Simulation summary

| Formula | Space group | Case | Method | Remark | Result | lab value |
|---|---|---|---|---|---|---|
| AuCu3-type LuGa₃ | - | - | DFT (r2SCAN) | - | density of states N(E) averaged over approximately EF ± 0.2 eV 0.364 states/eV per atom | - |
| HFeSe₂ | No. 58 | +4.5% biaxial strain in the (100) plane | r2SCAN+rVV10 | - | density of states N(E) averaged over approximately EF ± 0.2 eV 0.161 states/eV per atom; degree of spin polarisation around EF 40.17 %; largest local spin magnetic moment μ_spin 0.937 μB | - |
| AlB2-type MoB₂ | - | - | LDA+SOC | - | density of states N(E) averaged over approximately EF ± 0.2 eV 0.495 states/eV per atom; mean Fermi velocity ⟨vF⟩ 6.409 10⁵ m/s | - |
| Na₂ScBiSb | No. 129 | +2.4% biaxial strain in the (001) plane | DFT (PBEsol) | - | density of states N(E) averaged over approximately EF ± 0.2 eV 0.905 states/eV per atom; mean in-plane stress σ∥ (positive = tensile) 2.038 GPa | - |
| ordered IrGe₀.₂₅Si₀.₇₅ | No. 146 | on the lattice of Co4GeSi3 | SCAN | doubtful | density of states N(E) averaged over approximately EF ± 0.2 eV 0.067 states/eV per atom | - |
| NbPSe | No. 71 | +2% uniaxial strain along [010] | DFT (PBEsol) | - | density of states N(E) averaged over approximately EF ± 0.2 eV 0.517 states/eV per atom; strain-induced change in total energy 4.895 meV/atom; uniaxial stress (tension positive) 4.163 GPa | - |
| MgPd₆Au | No. 123 | - | vdW-DF-C09 | - | density of states N(E) averaged over approximately EF ± 0.2 eV 0.993 states/eV per atom | - |
| half-Heusler MnPtSb | - | - | DFT (PBEsol) | - | density of states N(E) averaged over approximately EF ± 0.2 eV 0.310 states/eV per atom; mean Fermi velocity ⟨vF⟩ 6.933 10⁵ m/s; degree of spin polarisation around EF 67.12 %; largest local spin magnetic moment μ_spin 3.768 μB | ordered moment = 4.02 μB (half-Heusler, for Mn, spin moment only, XMCD sum rules) |
| PbSnO2S | P4/mmm | - | PW91 | doubtful | density of states N(E) averaged over approximately EF ± 0.2 eV 0.080 states/eV per atom | - |
| TiIrGe2 | Pmn21 | on the lattice of TiNiGe2 | DFT (PBEsol) | - | density of states N(E) averaged over approximately EF ± 0.2 eV 0.510 states/eV per atom | - |
| V₂InC | No. 194 | -3% biaxial strain in the (0001) plane | DFT (r2SCAN) | - | density of states N(E) averaged over approximately EF ± 0.2 eV 0.621 states/eV per atom; strain-induced change in total energy 27.13 meV/atom; mean in-plane stress σ∥ (positive = tensile) -11.31 GPa | - |
| NiAs-type NiS | - | +2% biaxial strain in the (0001) plane, other dimensions held | rSCAN | - | density of states N(E) averaged over approximately EF ± 0.2 eV 0.652 states/eV per atom; mean Fermi velocity ⟨vF⟩ 3.476 10⁵ m/s; strain-induced change in total energy 9.822 meV/atom; mean in-plane stress σ∥ (positive = tensile) 6.274 GPa | - |
| NaCl-type LaAs | - | +1% uniaxial strain along [110] | DFT (PBEsol) | doubtful | density of states N(E) averaged over approximately EF ± 0.2 eV 0.115 states/eV per atom | - |
| TiVSiGe | No. 25 | +2.4% biaxial strain in the (001) plane | DFT (LDA) | - | density of states N(E) averaged over approximately EF ± 0.2 eV 0.654 states/eV per atom | - |
| Hf₂S | No. 194 | +1.5% biaxial strain in the (11-20) plane | PW91 | - | density of states N(E) averaged over approximately EF ± 0.2 eV 0.447 states/eV per atom | - |
| calcite-type VBO₃ | No. 167 | -1% biaxial strain in the (0001) plane | DFT (PBE) | - | density of states N(E) averaged over approximately EF ± 0.2 eV 0.419 states/eV per atom; degree of spin polarisation around EF 100 %; largest local spin magnetic moment μ_spin 1.585 μB; strain-induced change in total energy 2.322 meV/atom; mean in-plane stress σ∥ (positive = tensile) -4.061 GPa | - |
| ordered W₀.₂₅Mo₀.₇₅N | No. 10 | +2.4% biaxial strain in the (010) plane | DFT (LDA) | - | density of states N(E) averaged over approximately EF ± 0.2 eV 0.510 states/eV per atom | - |
| Ag₂Cu₃NiSn₂ | No. 6 | - | DFT (PBE) | - | density of states N(E) averaged over approximately EF ± 0.2 eV 0.347 states/eV per atom | - |
| VSe2 | P-3m1 | - | PBE+D3(BJ) | not the ground state | density of states N(E) averaged over approximately EF ± 0.2 eV 0.630 states/eV per atom; mean Fermi velocity ⟨vF⟩ 3.393 10⁵ m/s; degree of spin polarisation around EF -0.61 %; arithmetic mean of the Voigt and Reuss shear moduli 34.96 GPa; modulus of elasticity (Hill average) 81.29 GPa; stiffness matrix element C11 132.7 GPa | - |
| Ta₄CN₃ | No. 166 | at 2.5 GPa | DFT (PBEsol) | - | density of states N(E) averaged over approximately EF ± 0.2 eV 0.358 states/eV per atom | - |
| Lu | No. 194 | -2.25% uniaxial strain along [0001] | DFT (r2SCAN) | - | density of states N(E) averaged over approximately EF ± 0.2 eV 1.583 states/eV per atom; mean Fermi velocity ⟨vF⟩ 3.219 10⁵ m/s; uniaxial stress (tension positive) -2.125 GPa | - |
| Fe2CoPt | R3m | - | DFT (LDA) | - | density of states N(E) averaged over approximately EF ± 0.2 eV 1.096 states/eV per atom; mean Fermi velocity ⟨vF⟩ 2.593 10⁵ m/s; degree of spin polarisation around EF -56.56 %; largest local spin magnetic moment μ_spin 2.729 μB | - |
| AgGaSn | No. 107 | +1% biaxial strain in the (001) plane | DFT (PBEsol) | - | density of states N(E) averaged over approximately EF ± 0.2 eV 0.421 states/eV per atom; mean in-plane stress σ∥ (positive = tensile) 0.754 GPa | - |
| PtIr₃Ge₂Si₂ | No. 38 | on the lattice of PtNi3Ge2Si2 | DFT (PBEsol) | - | density of states N(E) averaged over approximately EF ± 0.2 eV 0.603 states/eV per atom | - |
| RuCrCN | No. 186 | - | r2SCAN+rVV10 | - | density of states N(E) averaged over approximately EF ± 0.2 eV 0.666 states/eV per atom | - |
| HfSnS4 | Cmmm | +1% biaxial strain in the (001) plane | DFT (PBE) | doubtful | density of states N(E) averaged over approximately EF ± 0.2 eV 0.067 states/eV per atom | - |
| Pt₃Zn₃Sn₂ | No. 25 | -2% biaxial strain in the (010) plane | DFT (PBE) | - | density of states N(E) averaged over approximately EF ± 0.2 eV 0.343 states/eV per atom; mean in-plane stress σ∥ (positive = tensile) -2.830 GPa | - |
| InGaPSb | R3m | - | PBE+D3(BJ) | - | density of states N(E) averaged over approximately EF ± 0.2 eV 0.154 states/eV per atom; mean Fermi velocity ⟨vF⟩ 3.743 10⁵ m/s | - |
| InGaNAs | No. 156 | +3% uniaxial strain along [0001] | r2SCAN+rVV10 | - | density of states N(E) averaged over approximately EF ± 0.2 eV 0.110 states/eV per atom | - |
| Se | No. 51 | - | MS2 | - | density of states N(E) averaged over approximately EF ± 0.2 eV 0.495 states/eV per atom | - |
| CoPd₂NiGe₄ | No. 6 | -1.5% biaxial strain in the (001) plane, other dimensions held | DFT (PBE) | - | density of states N(E) averaged over approximately EF ± 0.2 eV 0.319 states/eV per atom; strain-induced change in total energy 7.031 meV/atom; mean in-plane stress σ∥ (positive = tensile) -5.090 GPa | - |
| VNbO₄ | No. 65 | -3% uniaxial strain along [100] | DFT (PBEsol) | - | density of states N(E) averaged over approximately EF ± 0.2 eV 0.682 states/eV per atom; degree of spin polarisation around EF 86.08 %; largest local spin magnetic moment μ_spin 1.553 μB; strain-induced change in total energy 14.19 meV/atom; uniaxial stress (tension positive) -11.89 GPa | - |